DFT results

We ran r²SCAN+rVV10 on the reaction Hf(NMe2)3* → Hf(NMe2)2* + NMe2* (further dissociation; following Hf(NMe2)4 → Hf(NMe2)3* + NMe2*; the grafted Hf is bonded to one N of the surface) on bare cubic TaN(100), distorted (1.54 nm² cell) (remark: its electronic state is in doubt; the ideal slab's distortion is peculiar to this cell) and found that its transition-state interatomic distance of the Hf–N bond broken in the reaction is 3.14 Å and its lower-bound estimate of the transition structure's imaginary frequency is 196 1/cm.